LiAg3Pb4Te4F4 (I-42m) | DFT-PBEsol | energy of mixing from AgPbTeF and LiPbTeF in the P4/nmm structure: -3.720 meV/atom